compound & symmetry & system & theory & result \\
\hline
trigonal W₃MoSe₄Te₄ & #156 & P atom occupying a Se lattice site (site 3 of 4), 1 in every 12 substituted & PBE+D3(BJ) & substitutional energy 0.9 eV \\
monoclinic Bi₂Sb₄Se₃Te₆ & #12 & nanosheet, 1 layer thick & PET-OMat-S+D3(BJ) (machine-learned potential) & cleaving energy 0.4 J m-2 \\